DFT results

crystal & space group & system & functional & Ead of H using RPBE [eV] \\
\hline
tetragonal CeCo5P3 & P4/mmm & (001) facet & RPBE & -0.47 \\